Simulation summary

[transition-state theory on optB88-vdW//r²SCAN+rVV10 (no better than guessing on published processes)] bare Si(100), with buckled dimers (p(2×2)) versus methylated amorphous SiO2 (a model of SiOCH), with 2.8 Si-CH3 and 1.4 OH per nm², initial uptake of SnCl4 with no inhibitor, precursor at 10 Pa (remark: r2SCAN+rVV10 missed its lab check on sticking probabilities; first steps on ideal surfaces, not a film's selectivity; one patch of a glass that a learned potential made; the slab may have a lower form; this approach missed its lab check on selectivity; uptake on bare Si may be too high): log10 of the ratio of the uptake rate on bare Si to that on SiOCH at 250 °C = 5.1, log10 of the ratio of the uptake rate on bare Si to that on SiOCH at 400 °C = 4.9, log10 of the ratio of the uptake rate on bare Si to that on SiOCH at 550 °C = 4.7